Computed values

1. free-standing HfO2 slab (parent phase: polar orthorhombic Pca21, orientation: (101), cation layers: 8), polar axis: c, cell area: 36 Å², adsorbed H2O: 1 per face, H⁺ moved from positive to negative face: 1: r²SCAN+rVV10 (remark: not checked against measurements) effective coordination number (ECN) in cation layer 7, counting from the positively polarised face 6.9, effective coordination number (ECN) in cation layer 8, counting from the positively polarised face 5.7
2. a free-standing (01-12) film of 7 cation layers cut from α (corundum, R-3c) Ga2O3, indexed on a 5.0 × 5.0 × 13.4 Å cell, bare: r²SCAN+rVV10 (remark: not checked against measurements) effective coordination number (ECoN) of cation layer 7 from the higher-vacuum-level surface 4.7
3. substrate-free SnO2 film (tetragonal rutile, P42/mnm) with (001) orientation and 16 layers of cations, before adsorption: r²SCAN+rVV10 (remark: not checked against measurements) effective coordination number (ECoN) of cation layer 7, counted from the surface (average of the two surfaces) 6.0, effective coordination number (ECoN) of cation layer 8, counted from the surface (average of the two surfaces) 6.0
4. free-standing Hf0.5Zr0.5O2 slab (parent phase: polar orthorhombic Pca21, orientation: (011), cation layers: 8), polar axis c, Hf and Zr in alternate planes, at +1.5% biaxial strain, bare, faces named by its polarization as cut: r²SCAN+rVV10 (remark: not checked against measurements; the film left that phase as it relaxed, and what it became depends on the search) effective coordination number (ECN) in cation layer 7, counting from the positively polarised face 6.4, effective coordination number (ECN) in cation layer 8, counting from the positively polarised face 5.5
5. free-standing ZrO2 slab (parent phase: polar orthorhombic Pca21, orientation: (011), cation layers: 8), polar axis c, with 1 × (O²⁻ added on the positive face and O²⁻ taken off on the negative face) per 38 Å² cell: r²SCAN+rVV10 (remark: not checked against measurements; it may have no barrier to the lower form; only metastable) effective coordination number (ECN) in cation layer 7, counting from the positively polarised face 6.2, effective coordination number (ECN) in cation layer 8, counting from the positively polarised face 4.8
6. a free-standing (001) film of 7 cation layers cut from θ (C2/m) Al2O3, indexed on a 11.8 × 2.9 × 5.6 Å cell, bare: r²SCAN+rVV10 (remark: not checked against measurements) effective coordination number (ECoN) of cation layer 7 from the higher-vacuum-level surface 3.9
7. substrate-free GeO2 film (tetragonal rutile, P42/mnm) with (001) orientation and 16 layers of cations, before adsorption: r²SCAN+rVV10 (remark: not checked against measurements) effective coordination number (ECoN) of cation layer 7, counted from the surface (average of the two surfaces) 6.0, effective coordination number (ECoN) of cation layer 8, counted from the surface (average of the two surfaces) 6.0
8. substrate-free TiO2 film (tetragonal rutile, P42/mnm) with (001) orientation and 10 layers of cations, -2% in-plane biaxial strain, unpassivated: r²SCAN+rVV10 (remark: not checked against measurements) effective coordination number (ECoN) of cation layer 7 from the higher-vacuum-level surface 5.4, effective coordination number (ECoN) of cation layer 8 from the higher-vacuum-level surface 5.3, effective coordination number (ECoN) of cation layer 9 from the higher-vacuum-level surface 4.8, effective coordination number (ECoN) of cation layer 10 from the higher-vacuum-level surface 3.9
9. cubic ZnO (110) slab model (rock salt, Fm-3m, 16 cation layers, no substrate), before adsorption: r²SCAN+rVV10 (remark: not checked against measurements) effective coordination number (ECoN) of cation layer 7, counted from the surface (average of the two surfaces) 6.0, effective coordination number (ECoN) of cation layer 8, counted from the surface (average of the two surfaces) 6.0
10. a free-standing (11-20) film of 10 cation layers cut from wurtzite (P63mc) GaN, with 3 HF taken up on each face per 29 Å² cell: r²SCAN+rVV10 (remark: not checked against measurements; some molecules are loosely bound and turn easily; sensitive to the arrangement of H) effective coordination number (ECoN) of cation layer 7 from the higher-vacuum-level surface 4.0, effective coordination number (ECoN) of cation layer 8 from the higher-vacuum-level surface 4.0, effective coordination number (ECoN) of cation layer 9 from the higher-vacuum-level surface 4.0, effective coordination number (ECoN) of cation layer 10 from the higher-vacuum-level surface 4.0